r2SCAN shifted to the HSE06 gap gives Li₃AlMo₂O₁₄As₂ in P-1 a refractive index in the long-wavelength limit of 1.97, a high-frequency dielectric constant of 3.88, a n(589 nm) of 2.02, a static electronic birefringence of 0.186, a birefringence Δn at 589 nm of 0.212 and an Abbe number of 26. r2SCAN+rVV10 shifted to the HSE06 gap gives C₃H₃AgN₂O₃S in P2₁/c a n (λ = 589 nm, E at 21° to a) of 1.69, a n (E ∥ b, λ = 589 nm) of 1.83 and an index of refraction at 589 nm for light polarized 22° from the c-axis of 1.88. r2SCAN+rVV10 gives C₆H₁₅AgF₆N₃P in P-1 a convex hull distance ΔE_hull of 100 meV/atom, a cohesive energy of 4.18 eV/atom and a calculated density of 2.34 g/cm3. r2SCAN+rVV10 gives MnTl₂GeTe₄ in I-42m a number of electrons in occupied 6s states per Tl atom of 1.9, a VBM-referenced center of mass of the occupied Tl 6s partial DOS of -4.89 eV, a number of electrons in occupied 6p states per Tl atom of 1.2, a number of electrons in occupied 3d states per Mn atom of 5.4, a VBM-referenced center of mass of the occupied Mn 3d partial DOS of -3.15 eV and a number of electrons in occupied 4s states per Ge atom of 1.4. r2SCAN+rVV10 predicts that C₁₀H₂₂ (decane) in P-1 has a linear pressure coefficient of E_g of 191 meV/GPa, a calculated slope of E_g versus the natural logarithm of volume of -1.80 eV and a B of 9.4 GPa. r2SCAN predicts that Cu₂SrSi in R-3m has a B_0 of 70 GPa. r2SCAN+rVV10 predicts that TlCdIBr2 in P21/m has a ΔH_f of -0.87 eV/atom. r2SCAN predicts that AlMg₂Ca₈ in Imm2 has an absorption cross section per unit volume of a small sphere in water from 400 to 700 nm of 50 μm²/μm³ and an absorption cross section per unit volume of a small sphere in water from 700 to 1350 nm of 6.1 μm²/μm³.